## corundum-type O₃Tl₂
Boltzmann equation in r2SCAN results
coherence fraction κC/(κP + κC) at room temperature from r2SCAN BTE calculations: 5.70 %
⟨Γ/ω⟩ (phonon BTE, r2SCAN, 300 K): 3.52 %

## Cs2RuO4 (space group Pnma)
DFT-r2SCAN results
average volume per atom: 23 A^3/atom

## irarsite (AsIrS) (space group P2₁3, #198), (100) surface plane
r2SCAN+rVV10 results
ionization potential: 5.2 eV

## Ba3ZnGa (space group Cmcm)
r2SCAN+rVV10 results
density: 4.70 g/cm³
energy relative to the most stable decomposition products: 24 meV per atom
E_coh: 2.54 eV/atom
Fermi-level density of states: 0.61 per eV per atom

## BaCs₄F₆ (space group R-3c, #167)
DFT-r2SCAN results
compression modulus: 21 GPa

## Ba₄KOSb₃ (space group I4/mcm, #140)
DFT-r2SCAN results
G-modulus: 18 GPa
tensile modulus: 45 GPa

## O₉Ti₃Y₂ (space group Pna2₁, #33)
r2SCAN+rVV10 results
formation enthalpy: -3.6 eV/atom

## Ba₃O₈Ti₃ (space group C2/m, #12)
DFT-r2SCAN results
median-to-maximum ratio of the plasma frequencies along the three principal axes: 0.83
solar absorptance of a flat surface: 80 %
luminous transmittance in daylight (10 nm film): 79 %
−ε1/ε2 at 633 nm: 0.00
reflectivity R(λ = 633 nm): 15 %
difference in reflectivity between polarization directions at a wavelength of 633 nm: 17 points

## Cs₂Ge₃In₆Te₁₄ (space group P-3m1, #164)
DFT-r2SCAN results
formation enthalpy: -0.5 eV/atom

## CuAlTe2 (space group I-42d)
DFT-r2SCAN results
r2SCAN-BTE phonon thermal conductivity at room temperature, maximised over all directions: 9.80 W/(m·K)
r2SCAN gain in phonon thermal conductivity at room temperature with all elements monoisotopic: 2.36 %

## NiO₃Y (space group Pnma, #62)
DFT-r2SCAN results
G-modulus: 89 GPa
tensile modulus: 233 GPa

## S₂SeY₂ (space group Immm, #71)
HSE06+D3 results
calculated smallest direct gap: 3.05 eV
density: 4.05 g/cm³
energy relative to the most stable decomposition products: 74 meV per atom

## AlNi₄Zr₅ (001) (space group P4/m, #83), NM calculation
DFT-r2SCAN results
surface energy: 2.1 J/m2

## LaOPZn (space group P4/nmm, #129)
full matrix elements in PBEsol, on HSE06's bands results
electron mobility calculated with full electron–phonon matrix elements: 170 cm²/(V s)

## ZnH₃CPO₄ (space group R-3, #148)
DFT-r2SCAN results
G-modulus: 25 GPa
tensile modulus: 60 GPa

## Ga₂O₄Pb (space group Ama2, #40)
fully quasi-harmonic phonons in HSE06 (with r2SCAN's k-mesh correction) results
mean linear thermal expansivity at room temperature from fully quasi-harmonic HSE06 phonons: 6.5 ppm/K

## MgSTeZn (space group P3m1, #156)
r2SCAN+rVV10 results
density: 4.07 g/cm³
energy relative to the most stable decomposition products: 77 meV per atom
E_coh: 3.31 eV/atom

## Ni₅Y (21-31) (space group P6/mmm, #191)
DFT-r2SCAN results
surface energy: 2.1 J/m2

## GePtSr (space group P2₁3, #198)
r2SCAN+rVV10 results
density: 8.22 g/cm³
energy relative to the most stable decomposition products: -86 meV per atom
E_coh: 5.02 eV/atom
Fermi-level density of states: 0.18 per eV per atom

## Pd₅Se₂Sn (space group I4/mmm, #139)
r2SCAN+rVV10, for the best-conducting or the mean polarisation results
remark: above a zero of ε1 at 0.54 eV that is too damped to count
lowest plasmon energy for the most conductive or the average polarisation: 15.03 eV

## Sc3SbTe3 (space group I4132)
DFT-r2SCAN results
remark: without scattering by electrons
lattice thermal conductivity along the a axis at room temperature from the Boltzmann transport equation with r2SCAN: 3.83 W/(m·K)
r2SCAN lattice thermal conductivity κL in the b direction at room temperature from the phonon Boltzmann equation: 3.83 W/(m·K)
lattice contribution to the c-axis thermal conductivity at room temperature from Boltzmann transport theory at the r2SCAN level: 3.83 W/(m·K)
Tr(κL)/3 of the isotopically pure material at room temperature (BTE, r2SCAN functional): 4.04 W/(m·K)
r2SCAN-BTE phonon thermal conductivity at room temperature, maximised over all directions: 3.83 W/(m·K)

## B₂Cu₂SSe₃ (space group C2, #5)
an optimally tuned hybrid with spin-orbit coupling results
calculated VBM–CBM gap: 2.5 eV

## As₃Ge₂Mg₂P (space group C2, #5)
phonons at Γ and the response to a field (r2SCAN) results
static relative permittivity supplied to AMSET: 11.7
effective polar-mode energy Epo: 40 meV

## Fe2Zn3 (space group I4/mmm)
r2SCAN+rVV10 results
average volume per atom: 13 A^3/atom

## CdZn3O4 (space group P-43m)
r2SCAN+rVV10 results
compression modulus: 141 GPa

## InSbSe₄ (space group P2/m, #10)
vdW-DF3-opt2 results
average volume per atom: 25 A^3/atom

## HfSbTe (space group Immm, #71)
DFT-r2SCAN results
remark: without scattering by electrons; metallic, and in good metals electrons carry most of the heat; the lattice part leaves out scattering by electrons, so may be too high
lattice thermal conductivity along the a axis at room temperature from the Boltzmann transport equation with r2SCAN: 12.82 W/(m·K)
r2SCAN lattice thermal conductivity κL in the b direction at room temperature from the phonon Boltzmann equation: 8.84 W/(m·K)
lattice contribution to the c-axis thermal conductivity at room temperature from Boltzmann transport theory at the r2SCAN level: 8.24 W/(m·K)
Tr(κL)/3 of the isotopically pure material at room temperature (BTE, r2SCAN functional): 10.36 W/(m·K)
r2SCAN-BTE phonon thermal conductivity at room temperature, maximised over all directions: 12.82 W/(m·K)

## Sc4MgIn3 (space group I4/mmm)
DFT-r2SCAN results
density: 5.09 g/cm³
energy relative to the most stable decomposition products: 16 meV per atom
E_coh: 3.58 eV/atom
Fermi-level density of states: 0.54 per eV per atom

## chalcopyrite CdGeP2 (space group I-42d), (103) surface
r2SCAN+rVV10 results
surface energy: 0.9 J/m2

## In₂Mg₂Se₅ (space group P-3m1, #164)
r2SCAN+rVV10 results
r2SCAN BTE mean free path Λ50 at 50% thermal conductivity accumulation at room temperature: 31.2 nm
proportion of heat-carrying phonon scattering due to four-phonon interactions in an r2SCAN BTE calculation at room temperature: 13.6 %

## CNTi₂ (110) (space group P4/mmm, #123)
DFT-r2SCAN results
surface energy: 1.6 J/m2

## NaTiHAs2O8 (space group Pc), temperature: 300
Boltzmann equation in PET-MAD, on a structure that the potential relaxed and DFT didn't results
isotropic average of the lattice thermal conductivity κl at room temperature from MLP-based BTE calculations: 1.90 W/(m·K)
lattice thermal conductivity (LTC) along the highest-LTC direction, MLFF-based BTE, 300 K: 2.66 W/(m·K)
lowest directional lattice thermal conductivity at room temperature from the Boltzmann transport equation with a machine-learning interatomic potential: 1.43 W/(m·K)
lattice thermal conductivity anisotropy ratio κ_max/κ_min at room temperature (BTE, machine-learned potential): 1.86
isotopically pure mean κL at room temperature (MLIP, BTE): 1.91 W/(m·K)
MLIP-predicted mean relative line width of the phonon modes at room temperature from the Peierls-Boltzmann equation: 4.10 %